* AuCsClF₂(100) surface (space group C2/m, monoclinic), 9.4 Å film: PBEsol+D3(BJ) computed minimum direct band gap 1.051 eV
* barium gallium aluminum telluride BaGaAlTe₄ (space group P4/nbm, tetragonal), (100) face, 4.2 Å film: HSE06 hybrid DFT computed minimum direct band gap 2.655 eV